DFT results

Q: What does r2SCAN+rVV10 give for the band of the umbrella of CH3 bonded to Si (3 modes per cell) at the reacting site before the step O-SiMe3* + MoO2Cl2 → O-MoO2Cl* + SiMe3Cl (earlier: SiMe3(NMe2) binds at O-H and loses NMe2 as HNMe2) on OH-terminated α-cristobalite SiO2(101) with 4.9 single Si-OH groups per nm² (1.6 nm² cell) (remark: such values missed their lab check in r2SCAN+rVV10)?
A: The harmonic wavenumber of the band's lowest mode is 1268 cm-1 and the harmonic wavenumber of the band's highest mode is 1279 cm-1.